Simulation summary

optB86b-vdW run on a 5-layer stack of WS2 in AbA BcB CaC AcA CbC stacking, sites lettered from the bottom, anions in capitals (remark: not checked against measurements) finished: lattice constant (fixed at the lone layer's) = 3.168 Å, interlayer binding energy (per interface) = 25.18 meV/Å², electrostatic potential step (vacuum above minus below) = -172.6 mV, out-of-plane 2D polarization (positive upward) = -1.528 pC/m
BEEF-vdW on rescaled rev-vdW-DF2 geometries run on As substituting for one Sc atom at a depth of 0.2 Å in Al/Sc-terminated Al3Sc(111), As moves off-site on relaxation (remark: the same calculation in rev-vdW-DF2 missed its lab check on pure metals) finished: substitution energy (As taken from gaseous AsH3 minus 3/2 H2, Sc returned to solid Sc) = 1.01 eV, segregation energy (from the like site 4.9 Å deep, negative if this site is favored) = -1.34 eV
r2SCAN ΔSCF on r2SCAN+rVV10 geometries run on Ge(100)-p(2×2) (clean, buckled dimers), Cl atom (in Cl3Si; bonded to Si; one of 3 alike) of reacted SiCl4 (split into Cl3Si (on Ge) and Cl (on Ge)), θ = 0.78 nm⁻² (remark: its lab check passed, but had no case like this; other products may be lower) finished: core-level Cl 2p3/2 binding energy (from the vacuum level of the adsorbate-free surface, calibrated to one measured line) = 204.56 eV
HSE06 hybrid DFT run on vacant N site near the interface of Si3N4 on both polar faces of Al0.25Ga0.75N, interface 2 between Al0.25Ga0.75N (N face, (000-1)) and amorphous Si3N4, 5.3 Å into the Si3N4, 3 Si nearest neighbours (remark: one site in one model) finished: net spin moment (charge state +1) = 0.00 μB, shortest distance across the vacancy, Si-Si (charge state +1) = 2.44 Å
LAK on r2SCAN geometries run on amorphous oxide with a metal composition of In:Ga:Zn = 2:1:1, O atom (of a hydroxyl; neighbours Zn at 2.01 Å (which has 4 O), In at 2.22 Å (6 O), In at 2.37 Å (7 O); H at 0.967 Å; 0.97 Å from the defect) at interstitial H (charge +1; as a hydroxyl; nearest metals Zn at 2.3 Å, In at 2.6 Å, In at 2.7 Å, In at 2.9 Å and In at 2.9 Å) (remark: such values missed their lab check; a learned potential made the glass) finished: quadrupole coupling C_Q of ¹⁷O = -7.32 MHz, field-gradient asymmetry η = 0.33
a mean-field microkinetic model on optB88-vdW//rev-vdW-DF2 (worse than guessing on published processes) run on thermal ALD of Ru on Ru(0001) from Ru(dmpd)2, then O2, then NH3, doses: 10 Pa for 2 s then 100 Pa for 10 s then 100 Pa for 10 s, with 5 s purges, dmpd: 2,4-dimethylpentadienyl (remark: this model missed its lab check; the model has no sink for the precursor's carbon, so any that stays limits growth) finished: lowest temperature of the ALD window (scanned from 50 to 400 °C) = 300 °C
r2SCAN ΔSCF on r2SCAN+rVV10 geometries run on adsorbate-free (111) surface of CoSi2 with Si/Co/Si as its top three atomic layers, Si atom (bonded to 2 Cl, and to Co and Si of the surface) of intact adsorbed SiCl2, θ = 0.91 nm⁻² (remark: its lab check passed, but had no case like this) finished: core-level Si 2p3/2 binding energy (from the Fermi level, calibrated to one measured line) = 100.69 eV, core-level Si 2p3/2 binding-energy shift (relative to the substrate's own line) = 1.30 eV, initial-state part of the Si 2p3/2 shift (relative to the substrate's own line) = 1.24 eV, final-state (screening) part of the Si 2p3/2 shift (relative to the substrate's own line) = 0.06 eV
RPBE//rev-vdW-DF2 run on SiClCH3 adsorbed on the Si-terminated C54 TiSi2(111) surface (remark: the same calculation in rev-vdW-DF2 missed its lab check) finished: formation energy (against CH4(g), SiH4(g), HCl(g) and H2(g)) = -0.33 eV
r2SCAN with HSE06 band edges run on Dy2O3 (Ia-3), interstitial Mo (remark: a lower state may be missing; an unsure finite-size correction) finished: zero phonon line (hole capture at charge +2) = 2.92 eV, relaxation energy (hole capture at charge +2) = 0.87 eV, mean phonon energy (hole capture at charge +2) = 55 meV, lower bound on the Huang Rhys factor (hole capture at charge +2) = 15.7, classical barrier to nonradiative capture (hole capture at charge +2) = 1.20 eV, emission width at 300 K (hole capture at charge +2) = 0.58 eV
DD-PBE0 on HSE06 geometries run on β-Si3N4, B at the Si position complexed with B at the Si position, charge -1, spin 1/2, about Cs symmetry, nucleus: N with 1 B at 1.60 Å and 2 Si at 1.73 Å, 2.7 Å from the atom with the most spin, mean of 2 alike finished: isotropic ¹⁴N hyperfine coupling a = 3.08 MHz, axial ¹⁴N hyperfine coupling b (A∥ = a + 2b) = 1.01 MHz, quadrupole coupling eQVzz/h of ¹⁴N = -2.66 MHz, net spin on the atom (in its Voronoi cell) = 0.015 electrons
r2SCAN + defect scattering theory run on Si3 W5 (I4/mcm, no. 140), O in an interstitial position (remark: not checked against measurements; spin-orbit coupling would change it) finished: residual resistivity in the dilute limit (averaged over directions) = 26.0 μΩ cm per at.%, residual resistivity in the dilute limit (along a) = 22.5 μΩ cm per at.%, residual resistivity in the dilute limit (along c) = 33.1 μΩ cm per at.%
HSE06 + Boltzmann transport with a constant relaxation time run on Zr5Sb3As (P63/mcm), r2SCAN structure (remark: the same calculation in r2SCAN missed its lab check on Hall coefficients for a constant mean free path; a component's sign depends on the scattering that is assumed) finished: ordinary weak-field Hall coefficient at 295 K (negative if electron-like) (field along a) = -6.06 ×10⁻¹⁰ m³/C, ordinary weak-field Hall coefficient at 295 K (negative if electron-like) (field along c) = 0.405 ×10⁻¹⁰ m³/C, ordinary weak-field Hall coefficient at 295 K (negative if electron-like) (averaged over directions) = -3.91 ×10⁻¹⁰ m³/C
ωB97X-D3(BJ) run on gaseous TiCpF2⁺, singlet, cation of: (cyclopentadienyl)difluorotitanium finished: zero-point energy = 2.455 eV
HSE06 on r2SCAN geometries run on amorphous In-Ga-Zn oxide (In:Ga:Zn = 1:1:2), O atom (bonded to 2 Ga and 1 Zn at 1.82 to 1.91 Å), defect-free, quenched sample 1 (remark: such values missed their lab check; a learned potential made the glass) finished: quadrupole coupling C_Q of ¹⁷O = 6.17 MHz
PBE0-D3(BJ)//ωB97X-D3(BJ) run on electron-induced ion-pair dissociation of gaseous CoBr(CO) into CO⁺ and CoBr⁻ (remark: not checked against measurements; a ground state's spin is unsure) finished: thermochemical threshold energy at 0 K = 14.40 eV
rev-vdW-DF2 run on MoF on the (110) surface of molybdenum precovered with 10.7 carbon atoms per nm², in-plane cell area 1.12 nm² (remark: this method missed its lab check on clean surfaces; the surface itself rearranges; the layer rearranges into a lower form than its reference; the layer has a lower arrangement that the search missed; may include a further rebuilding of the surface) finished: formation energy (against Mo(s), HF(g) and H2(g)) = -1.95 eV, change in adsorption energy from the clean surface (positive if weaker) = -1.61 eV